Calculated properties

We ran r2SCAN with HSE06 band edges on a film of Ti$_2$Ga$_3$ on SiGe(001) (remark: this method failed its lab check) and found that its n-type Schottky barrier height is 0.46 eV and its p-type Schottky barrier height is 0.58 eV.
When a film of TiPt$_8$ on InGaP$_2$(001) is calculated with r2SCAN with HSE06 band edges (remark: this method failed its lab check), the n-type Schottky barrier height is 0.88 eV and the p-type Schottky barrier height is 0.85 eV.